Q: What does r²SCAN give for WZ AlAs?
A: The enthalpy of formation is -0.62 eV per atom.
In experiments on AlAs (F-43m), the formation enthalpy is -116.3 kJ/mol (298.15 K).

Q: What does HSE give for α-NF3 (Pnma)?
A: The calculated band gap is 8.90 eV.